DFT results

| formula | system | functional | remark | result |
|---|---|---|---|---|
| single-silanol-terminated (101) surface of α-cristobalite SiO2 with a hydroxyl density of 4.9 nm⁻² | etch step (*O)3Si(CH3) + HF(g) → (*O)2SiF(CH3) + *OH (HF breaking the Si-O back bond), 1.63 nm² surface cell | transition-state theory on r2SCAN+rVV10 | this method missed its lab check on barriers | log₁₀ of the barrier-crossing rate (s⁻¹ per free site) from the gas phase at 25 °C and 1 Torr -13.6; log₁₀ of the barrier-crossing rate (s⁻¹ per free site) from the gas phase at 250 °C and 1 Torr -6.8; log₁₀ of the barrier-crossing rate (s⁻¹ per free site) from the gas phase at 600 °C and 1 Torr -3.1; log₁₀ of the surface reaction rate constant k (s⁻¹) from the adsorbed state at 25 °C -13.5; log₁₀ of the surface reaction rate constant k (s⁻¹) from the adsorbed state at 250 °C -2.5; log₁₀ of the surface reaction rate constant k (s⁻¹) from the adsorbed state at 600 °C 3.4 |
| otherwise H-covered Si(001)-2×1, with one Ge atom just under the site | reaction SiHCl3(g) → SiHCl2* + Cl* (dissociative adsorption) at the two atoms of one dimer (bare Si and bare Si), 2.36 nm² cell | transition-state theory on rev-vdW-DF2//r2SCAN+rVV10 | r2SCAN+rVV10 missed its lab check on barriers | log10 r (r in s⁻¹ per free site), from the gas phase at 1 Torr and 400 °C 1.8; log10 r (r in s⁻¹ per free site), from the gas phase at 1 Torr and 600 °C 1.7; log10 r (r in s⁻¹ per free site), from the gas phase at 1 Torr and 800 °C 1.7; log10 r (r in s⁻¹ per free site), from the gas phase at 1 Torr and 1000 °C 1.7; log10 k (s⁻¹) for barrier crossing from the adsorbed state, 400 °C 10.4; log10 k (s⁻¹) for barrier crossing from the adsorbed state, 600 °C 10.7 |
| (2×1)-reconstructed Si(100) surface with each dimer atom capped by a single Cl | etch step (*Si)2SiCl2 + HF(g) → (*Si)SiCl2F + *SiH (HF breaking the Si-Si back bond; once the site has reacted with 1 Cl2), 1.18 nm² surface cell | transition-state theory on HSE06-D3(BJ)//r2SCAN+rVV10 with a ωB97M-V cluster correction | r2SCAN+rVV10 missed its lab check on barriers; includes the strain of a crowded layer | log₁₀ of the barrier-crossing rate (s⁻¹ per free site) from the gas phase at 25 °C and 1 Torr -16.4; log₁₀ of the barrier-crossing rate (s⁻¹ per free site) from the gas phase at 250 °C and 1 Torr -8.3; log₁₀ of the barrier-crossing rate (s⁻¹ per free site) from the gas phase at 600 °C and 1 Torr -3.9; log₁₀ of the surface reaction rate constant k (s⁻¹) from the adsorbed state at 25 °C -9.6 |
| Ge(100)-(2×1), with one H on each dimer atom | etch step (*Ge)2(*GeH)GeF + HF(g) → (*Ge)(*GeH)GeF2 + *GeH (HF breaking the Ge-Ge back bond), 1.28 nm² cell | transition-state theory on rev-vdW-DF2//r2SCAN+rVV10 | r2SCAN+rVV10 missed its lab check on barriers | log₁₀ of the barrier-crossing rate (s⁻¹ per free site) from the gas phase at 25 °C and 1 Torr -15.0; log₁₀ of the barrier-crossing rate (s⁻¹ per free site) from the gas phase at 250 °C and 1 Torr -7.4; log₁₀ of the barrier-crossing rate (s⁻¹ per free site) from the gas phase at 600 °C and 1 Torr -3.2; log₁₀ of the surface reaction rate constant k (s⁻¹) from the adsorbed state at 25 °C -13.1; log₁₀ of the surface reaction rate constant k (s⁻¹) from the adsorbed state at 250 °C -2.3; log₁₀ of the surface reaction rate constant k (s⁻¹) from the adsorbed state at 600 °C 3.5 |
| amorphous Si3N4 surface terminated with 4.3 NH2 and 4.3 NH per nm² | etch step (*N)Si(OH)3 + H2O(g) → *NH + Si(OH)4(g) (H2O breaking the last Si-N back bond; once the site has reacted with 2 H2O), reacting Si initially has nearest neighbors O at 1.62, 1.64 and 1.64 Å and N at 1.75 Å and loses its bond to the one at 1.75 Å, 1.16 nm² cell | transition-state theory on HSE06-D3(BJ)//r2SCAN+rVV10 with a CCSD(T) cluster correction | r2SCAN+rVV10 missed its lab check on barriers; its edge-sharing tetrahedra may be unusually reactive; one patch of a glass that a learned potential made; one site of one small amorphous model; the surface is metastable, as it has a lower form | log₁₀ of the barrier-crossing rate (s⁻¹ per free site) from the gas phase at 25 °C and 1 Torr -20.3; log₁₀ of the barrier-crossing rate (s⁻¹ per free site) from the gas phase at 250 °C and 1 Torr -10.7; log₁₀ of the barrier-crossing rate (s⁻¹ per free site) from the gas phase at 600 °C and 1 Torr -5.5; log₁₀ of the surface reaction rate constant k (s⁻¹) from the adsorbed state at 25 °C -16.8; log₁₀ of the surface reaction rate constant k (s⁻¹) from the adsorbed state at 250 °C -4.5; log₁₀ of the surface reaction rate constant k (s⁻¹) from the adsorbed state at 600 °C 2.1 |